Simulation summary

With DFT (PBEsol), we obtain for La2AgSi in P21/m, monoclinic (remark: without LO-TO splitting) a highest zone-center phonon frequency of 239 cm⁻¹.
With DFT (PBEsol), we obtain for a neutral O interstitial in Ru2CuAl3 in P4/mmm (24-atom cell, from the pure elements) a formation energy of -2.0 eV.
Calculations on the (110) surface of TaPt2 in Immm (11.4 Å film) with BLYP yield a density of states within about 0.2 eV of the Fermi level of 0.498 states/eV per atom.
Calculations on a neutral Xe interstitial in KMgAgS2 in P2/c (40-atom cell, from the pure elements) with MACE-MPA-0 (machine-learned potential) yield a formation energy of 1.0 eV.
Calculations on a neutral interstitial H atom (H(i)) in BaSrZn2 in P4/mmm, tetragonal (32-atom supercell, referenced to the pure elements) with MACE-MPA-0 (machine-learned potential) yield a formation energy of -0.4 eV.
Calculations on Ag substituting for Bi in Bi2S3O12 in C2/c (1 in 4) with DFT (PBEsol) yield a substitution energy of 4.9 eV.
Calculations on Sn at the Ga position (Sn(Ga)) (site 1 of 2) in In2Ga3AlAs6 in P2, monoclinic (site fraction 1/6) with DFT (PBEsol) yield a calculated gap between filled and empty levels of 0.000 eV.
Calculations on Na substituting for Zr in ZrTe in P-6m2 (1 in 18) with HSE06 hybrid DFT yield a density of states within about 0.4 eV of the Fermi level of 0.284 states/eV per atom.
With PET-OMat-S (machine-learned potential), we obtain for La3Bi2Se in P-3m1 an elastic constant C44 of 42.73 GPa, a Poisson's ratio (Hill average) of 0.283, a longitudinal speed of sound in a polycrystal of 3.454 km/s, a transverse speed of sound in a polycrystal of 1.900 km/s and an elastic Debye temperature of 194.7 K.
With r2SCAN+SOC, we obtain for the (11-20) face of Hf2ZnN in R-3m, rhombohedral (6.4-Å-thick slab) (remark: doubtful: it includes the strain energy of another functional's geometry) a surface energy of 2.1 J/m².
Calculations on a neutral interstitial H atom (H(i)) in Hf3Co2Ni2Si5 in Pmm2, orthorhombic (24-atom supercell, referenced to the pure elements) with HSE06 hybrid DFT (remark: doubtful: it includes the strain energy of another functional's geometry) yield a formation energy of 0.1 eV.
With LDA (VWN), we obtain for CrMoPt6 in P-6m2, hexagonal (remark: doubtful: it includes the strain energy of another functional's geometry) an energy of mixing from MoPt3 and CrPt3 in the P63/mmc structure of -9.222 meV/atom.